* SrNiTeO6 (P312), neutral Sr interstitial, 27-atom cell: hybrid DFT (HSE06) (remark: doubtful) computed widest DOS gap near the Fermi level EF 1.362 eV
* TiGeSi₂O₈ (Pm), Al_Ge center, sublattice concentration 1/4: GAM computed widest DOS gap near the Fermi level EF 1.480 eV, computed energy gap between occupied and unoccupied states 0.000 eV
* Sr₄IrO₆ (R3̄c), Sn_Ir center, sublattice concentration 1/4: CAM-B3LYP (remark: doubtful: the cells may be in different spin or electronic states, so their differences needn't come from the stated change) computed widest DOS gap near the Fermi level EF 3.362 eV, computed energy gap between occupied and unoccupied states 3.362 eV, maximum local spin moment 1.460 μB
* ordered In₀.₆₂₅Ga₀.₃₇₅Se (Pm): HISS computed widest DOS gap near the Fermi level EF 1.537 eV, computed energy gap between occupied and unoccupied states 1.537 eV